Calculated properties

- Zn2PdO3 (P-4m2): r2SCAN meta-GGA calculated energy band gap 0.3 eV
- CdSe2 (Pbca): HSEsol calculated energy band gap 1.2 eV
- triclinic S₂AsCl₃ (No. 2): HSE06 hybrid DFT calculated energy band gap 1.3 eV
- Tl3InSb2Te2Se4 (C2/m): HSE06 hybrid DFT calculated energy band gap 0.9 eV
- CdSn2I6 (C2/m): HSE06 hybrid DFT calculated energy band gap 2.7 eV
- CdZnSi2P4 (I-4): an optimally tuned hybrid with spin-orbit coupling calculated energy band gap 2.2 eV
- Rb2Te2 (Pbam): HSE06 hybrid DFT calculated energy band gap 1.6 eV
- tetragonal HgAgPd₂ (No. 139): r2SCAN meta-GGA calculated energy band gap 0.0 eV
- MnCoSi4 (I41/acd): r2SCAN meta-GGA calculated energy band gap 0.8 eV
- tetragonal Cr₂SiO₅ (No. 141): HSE06 hybrid DFT calculated energy band gap 4.7 eV
- trigonal OsTh₄CSb₂ (No. 164): r2SCAN meta-GGA calculated energy band gap 0.0 eV
- CaV4O11 (C2/m): r2SCAN meta-GGA calculated energy band gap 2.3 eV
- trigonal Al₂CN (No. 164): r2SCAN meta-GGA calculated energy band gap 0.0 eV
- trigonal WAl₂O₆ (No. 162): DD-r²SCANH with spin-orbit coupling calculated energy band gap 4.4 eV
- W3MoSe8 (P-6m2): DD-r²SCANH with spin-orbit coupling calculated energy band gap 1.3 eV
- Bi2Si2O7 (P21/c): HSE06 hybrid DFT calculated energy band gap 5.0 eV
- cubic La₃CCl₃ (No. 214): r2SCAN meta-GGA calculated energy band gap 0.0 eV
- NaCl-type lanthanum nitride: HSE06 hybrid DFT calculated energy band gap 0.8 eV
- Y2Sc4Si6O21 (C2): HSE06 hybrid DFT calculated energy band gap 6.5 eV
- tetragonal CoK₃O₄ (No. 121): r²SCAN+U calculated energy band gap 1.4 eV
- arsenopyrite-type OsAsS: r²SCAN+rVV10 calculated energy band gap 1.2 eV [experiment: optical gap 1.3 eV (298 K, approximate value, diffuse reflectance)]
- triclinic OF₇P (No. 1): r²SCANh calculated energy band gap 5.8 eV
- TlSiSe3 (R-3): HSE06 hybrid DFT calculated energy band gap 0.6 eV
- orthorhombic MgSb₂Se₄ (No. 62): HSE06 hybrid DFT calculated energy band gap 1.4 eV